Within DFT-r2SCAN, recoil-free γ-ray resonance absorption by tin-119 in BrF5Sn3 in P2_1/c, #14 is found to have a mean IS (vs. CaSnO3 or SnO2) of 3.76 mm/s.

CoFe4Hf5 in P4/mmm, #123 was studied in DFT-r2SCAN, where its nearest-neighbour Hf–Fe distance equals 2.70 Å and its nearest-neighbour Hf–Co distance equals 2.74 Å.

Within DFT-r2SCAN, Cr5Ga in Cmmm is found to have an E(VB) − E(VB−1) in the spin channel of the valence-band maximum of 0.03 eV.

Within DFT-r2SCAN, Hf5Ru4Zn in P4/mmm is found to have an ε′(633 nm) of 5.1 and an absorptive part ε_2 of the complex permittivity for 633 nm light of 26.

Within DFT-r2SCAN, sulvanite Cu3NbSe4 in P-43m is found to have a rigidity modulus of 24.9 GPa, an E of 61.4 GPa, a Poisson coefficient of 0.23, a ρ of 5.48 g/cc, a bulk modulus of elasticity of 38.3 GPa and a universal anisotropy index (5G_V/G_R + K_V/K_R − 6) of 0.28.

Within DFT-r2SCAN, CaYPtGa in Amm2 is found to have a spectral reflectance R(λ) at 450 nm of 45 %, a spectral reflectance R(λ) at 550 nm of 51 %, a spectral reflectance R(λ) at 633 nm of 63 % and a spectral reflectance R(λ) at 650 nm of 64 %.

Cu5Pt5Y2 in Pmmm, #47 was studied in DFT-r2SCAN, where its absorptive part of the interband relative permittivity at 3 eV equals 11 and its absorptive part of the interband relative permittivity at 5 eV equals 4.6.

Within r2SCAN+rVV10, Rb4Al2S5 in Pna21 is found to have an elastic constant C11 of 40.5 GPa, an elastic constant C12 of 18.4 GPa, an elastic constant C13 of 15.3 GPa, an elastic constant C22 of 41.3 GPa, an elastic constant C23 of 17.7 GPa and an elastic constant C33 of 52.2 GPa.

Within DFT-r2SCAN, BGe2V5 in I4/mcm, #140 is found to have a V 3d electron count per atom (filled states) of 4.0, an E_F-referenced center of mass of the occupied V 3d partial DOS of -1.99 eV, a Ge 4s electron count per atom (filled states) of 1.3, an E_F-referenced center of mass of the occupied Ge 4s partial DOS of -9.75 eV, a Ge 4p electron count per atom (filled states) of 3.1 and an E_F-referenced center of mass of the occupied Ge 4p partial DOS of -3.79 eV.

Within DFT-r2SCAN, BCo2LaP in I4mm, #107 is found to have a CIE 1976 lightness of 76, an a* of 2, a b* of 11 and a chroma C* of 11.

Within DFT-r2SCAN, CrMo8W2 in C2/m, #12 is found to have an unsigned on-site spin magnetic moment (Cr, w/ SOC) of 1.13 Bohr magnetons.

Co3F5O in Cm, #8 was studied in r2SCAN+U, where its effective mass of electrons equals 43.00 mₑ.

MgS2O6·6H2O in P-1, #2 was studied in r2SCAN+rVV10, where its electron mass 2° off the a-axis equals 0.87 mₑ, its electron effective mass m* along a direction tilted 3° from the reciprocal axis b* equals 0.96 mₑ and its electron m* at 5° relative to the c axis equals 1.7 mₑ.

Pt2Cu3Zn in P21/m was studied in DFT-r2SCAN, where its density of states at the Fermi energy equals 0.32 per eV per atom.

Ir3PdSi4Sr2 in P-4m2, #115 was studied in DFT-r2SCAN, where its formation energy from the elements equals -0.83 eV atom⁻¹.

F2NiO4 in Pca2_1, #29 was studied in r2SCAN+rVV10, where its largest on-site spin moment (sphere-integrated) equals 1.39 Bohr magnetons and its energy of the lowest competing magnetic order relative to the lowest altermagnetic order equals -6.1 meV per magnetic atom.

Ag2Cl8Ir in C2/m, #12 was studied in r2SCAN+rVV10, where its energy above the ground-state hull equals 87 meV/atom, its cohesive energy per atom equals 2.76 eV atom⁻¹, its ρ equals 4.00 g/cc and its DFT+SOC formation energy equals -0.550 eV atom⁻¹.

Rb2AgAlH6 in I4/mmm was studied in r2SCAN shifted to the HSE06 gap, where its computed absorption onset relative to the band gap equals 1.01 eV, its direct absorption onset at α = 10 μm⁻¹ equals 3.29 eV, its optical absorption coefficient for vertical transitions at a wavelength of 589 nm equals 0.00 per μm and its ideal solar cell efficiency η (thickness L = 0.5 μm, direct absorption) equals 2.1 %.

K2O2SSi in P-1, #2 was studied in DFT-r2SCAN, where its nearest-neighbour Si–O distance equals 1.58 Å, its nearest-neighbour Si–S distance equals 2.08 Å and its nearest-neighbour K–O distance equals 2.69 Å.

In4LaPd in Cmcm, #63 was studied in DFT-r2SCAN (remark: metallic, and in good metals electrons carry most of the heat), where its electronic part of the thermal conductivity at room temperature derived from the electrical resistivity via the W–F law equals 29 W/m·K, its bulk-to-shear modulus ratio equals 2.21, its longitudinal speed of sound equals 3.75 km/s, its transverse sound velocity equals 2.00 km/s, its mean sound velocity v_m equals 2.23 km/s, its Debye temperature (Θ_D) equals 230 K and its minimum lattice contribution to the thermal conductivity equals 0.52 W/m·K.

EuF6Th in Cmme, #67 was studied in DFT-r2SCAN, where its saturation magnetization equals 0.62 T.

Within DFT-r2SCAN, La4Ni2Au5 in P2/m is found to have a spectral reflectance R(λ) at 450 nm of 49 %, a spectral reflectance R(λ) at 550 nm of 50 %, a spectral reflectance R(λ) at 633 nm of 51 % and a spectral reflectance R(λ) at 650 nm of 52 %.

Within r2SCAN+rVV10 shifted to the HSE06 gap, ordered GaSb0.75As0.25 in P-43m, #215 is found to have a static refractive index n(0) of 3.67, an ion-clamped dielectric constant of 13.5, a refractive index at 589 nm of 4.77, a direct absorption onset at α = 1 μm⁻¹ of 0.78 eV, a computed absorption onset relative to the band gap of 0.31 eV and a direct absorption onset at α = 10 μm⁻¹ of 1.97 eV. In the lab, GaSb0.75As0.25 (alloy) shows an electronic permittivity of 12.1 (film, 77 K, spectral thermal emittance).

Within DFT-r2SCAN, IrNa4O4 in I4/m, #87 is found to have an average spin moment per Ir atom including induced moments of 3 Bohr magnetons.

Within DFT-r2SCAN, Fe2Rh3 in C2/m, #12 is found to have a mean atoms-in-molecules (AIM) basin volume for Fe of 10.6 Å³ and a mean atoms-in-molecules (AIM) basin volume for Rh of 15.2 Å³.

GaAl3N4 in Cm was studied in DFT-r2SCAN, where its elastic constant C46 equals -6.7 GPa.

Within DFT-r2SCAN, Co5Ga3Sn2 in Cmcm, #63 is found to have a Sn 5s electron count per atom (filled states) of 1.4, an E_F-referenced center of mass of the occupied Sn 5s partial DOS of -8.14 eV, a Sn 5p electron count per atom (filled states) of 2.8 and an E_F-referenced center of mass of the occupied Sn 5p partial DOS of -3.97 eV.

GaIr4La2Sn3 in P-4m2, #115 was studied in DFT-r2SCAN, where its ρλ along the worst axis equals 29.1 ×10⁻¹⁶ Ω m².

Within DFT-HSE06, In3CrF6 in Fm-3m is found to have a largest absolute integrated magnetization in any Cr atomic sphere of 2.44 Bohr magnetons.

Within DFT-r2SCAN, CoFeZn2 in P4mm, #99 is found to have an elastic constant C11 of 187 GPa, an elastic constant C12 of 124 GPa, an elastic constant C13 of 104 GPa, an elastic constant C33 of 168 GPa, an elastic constant C44 of 96.7 GPa and an elastic constant C66 of 118 GPa.

Al3Fe4 in I4/mmm, #139 was studied in DFT-r2SCAN, where its spectral reflectance R(λ) at 450 nm equals 54 %, its spectral reflectance R(λ) at 550 nm equals 50 %, its spectral reflectance R(λ) at 633 nm equals 57 % and its spectral reflectance R(λ) at 650 nm equals 60 %.

AsLa8S3Se4 in R-3m, #166 was studied in r2SCAN+rVV10, where its spectral reflectance R(λ) at 450 nm equals 18 %, its spectral reflectance R(λ) at 550 nm equals 12 %, its spectral reflectance R(λ) at 633 nm equals 31 % and its spectral reflectance R(λ) at 650 nm equals 39 %.